Calculated properties

At the r²SCAN+rVV10//rev-vdW-DF2 level, the reaction Ni(CH2CHCH2)(Cp)* → Ni(Cp)* + CH2CHCH2* on Ni/Si-terminated NiSi(010) (axes b < a < c) (remark: this method puts whole depositions too far uphill) shows a reaction energy relative to isolated adsorbed species, without coadsorbate interactions of -1.79 eV.

According to optB88-vdW//rev-vdW-DF2, Ru(Me-amd)2(CO)2 adsorbed on Ru(10-15) precovered with 5.9 CH3 per nm² (1.69 nm² cell, Me-amd: N,N'-dimethylacetamidinate) (remark: the same calculation in rev-vdW-DF2 missed its lab check on clean surfaces; the layer rearranges into a higher form than its reference, and a lower one may exist; an adsorbed state may be short-lived; the search may have missed a lower arrangement of the layer) has a weakening of adsorption relative to the clean surface (positive if weaker) of 3.45 eV.

According to r²SCAN on PBEsol geometries, Hf solute substituting for Pt at the edge dislocation with Burgers vector 1/2⟨110⟩ in Pt (Fm-3m) (Burgers vector 1/2⟨110⟩, line along ⟨112⟩, glide plane (111), one defect per 9.6 Å of line) (remark: this method missed its lab check in other metals) has an Eb to the dislocation, positive if attractive of 0.37 eV.

At the optB88-vdW on rev-vdW-DF2 geometries level, an ordered monolayer of the phosphonic acid C12H27O3P (R-PO(OH)2 → RPO3H* + H*, R = dodecyl, H* on a surface anion) on bare α-Al2O3(1-102) (2.74 molecules per nm², 2 per cell) (remark: this kind of calculation missed its lab check; such changes were mostly too negative; protons moved, so the layer isn't quite the equation's product) shows a surface-dipole contribution to the work function change on coating (vacuum-level step, no band bending) of -0.22 eV.

According to HSE06, a K–C defect pair (K_{i}–C_{O}) in alpha-quartz SiO2 (net spin 1 μB at charge 0 and 0 μB at charge -1) has a mass-weighted displacement ΔQ between charge states 0 and -1 of 1.59 amu^½ Å and a maximum ionic displacement between the 0 and -1 charge states of 0.10 Å.

According to r²SCAN+rVV10 on rescaled rev-vdW-DF2 geometries, Sc in place of one Rh atom 1.2 Å below the Rh(110) surface (remark: the same calculation in rev-vdW-DF2 missed its lab check on pure metals) has a formation energy of substitutional Sc on the Rh site (referenced to the elemental solids) of -2.62 eV.

According to HSE06, a Ba-on-Hf substitution (Ba_{Hf}) in 1T-HfS2 has a Ba–S nearest-neighbour bond length for charge +2 of 3.08 Å, a displacement of Ba from the lattice site in charge state +2 of 1.99 Å, a Ba–S nearest-neighbour bond length for charge 0 of 2.87 Å, a displacement of Ba from the lattice site in charge state 0 of 1.77 Å, a Ba–S nearest-neighbour bond length for charge -2 of 2.77 Å and a displacement of Ba from the lattice site in charge state -2 of 1.28 Å.

At the r²SCAN molecular dynamics level, one impact of a neutral 50 eV Ar atom on Si(111)-OH with 100 % atop coverage of the top Si atoms (incident along the normal, on a line that passes 1.68 Å from O 1.7 Å above the top and 1.72 Å from Si at the top, slab at 0 K, at the moment of the greatest force on the projectile) (remark: the slab is thin for this impact; one trajectory, not a mean) shows a projectile depth d below the host's uppermost atom (d < 0 above it) of 2.71 Å.

According to r²SCAN ΔSCF on HSE06 geometries, a Ge atom (bonded to 3 Ge at 2.55 to 2.64 Å; 0.0 Å from the defect's centre; 0.3 Å into the amorphous GeO2 from the interface) at a Ge dangling bond (backed by three Ge) (charge -1; 0.3 Å into the amorphous GeO2 from the interface) in a stack of Ge(001)–GeO2 interface model 2 (remark: atoms' shifts narrowly missed their lab check; one small model of the interface) has a Ge 2p binding energy shift with respect to the same atom without the defect of -1.00 eV.

At the PBEsol on HSE06 geometries level, a vacancy–Sc defect pair (V_{O}–Sc_{Hf}) in ordered Hf0.5Zr0.5O2 (Pc) (polar orthorhombic phase, Hf and Zr in alternate (001) planes, charge 0, spin 1/2, on the O site with 2 Hf and 1 Zr at a mean 2.11 Å, about C1 symmetry, nucleus: Zr with 7 O at 2.04 to 2.28 Å, 3.54 Å from the atom with the most spin) (remark: the isotropic part is numerically unsure by about 3 MHz; the isotropic part lacks core polarization) shows an a_iso(⁹¹Zr) of -12.8 MHz.

At the PBE0-D3(BJ) on r²SCAN+rVV10 geometries level, the reaction Ta-N + CH3OH → Ta-OCH3 + H-N of one molecule with one Ta-N bond in Ta3N5 in the amorphous state (at one 2.09 Å bond picked as typical, with the attacked Ta bonded to 5 N, and the leaving N to 4 Ta at angles of 97°, 99° and 148° to the bond) (remark: a learned potential made the glass) shows a calculated Eg(Γ) before the molecule arrives of 3.05 eV.

At the HISS + transition-state theory with r²SCAN prefactors level, oxygen vacancy (V_O) in amorphous indium gallium oxide with In:Ga = 1:1 (180-atom sample no. 7) (remark: a learned potential made the glass; not checked against measurements; corrected for the glass's own relaxation) shows a common logarithm of the defect's effective diffusion coefficient in cm² s⁻¹, 300 °C, EF = EC, trapping at charge 0 included of -17.2 and a common logarithm of the defect's effective diffusion coefficient in cm² s⁻¹, 400 °C, EF = EC, trapping at charge 0 included of -15.1.